BaSbAs2 in C2/m, monoclinic / DFT-r2SCAN / density of states within about 0.2 eV of the Fermi energy 0.050 states/eV per atom
Y2FeNiGe4 in Amm2, orthorhombic / DFT-r2SCAN (remark: without LO-TO splitting) / highest Γ-point phonon frequency 327 cm-1
CoSc2O in R-3m, rhombohedral, -3% uniaxial strain along [0001] / PET-OMat-S (machine-learned potential) / atomic volume 14 Å³/atom
Sc2TiN3 in P-3m1, trigonal, on the lattice of Sc2HfN3 / LAK / calculated electronic band gap 0.0 eV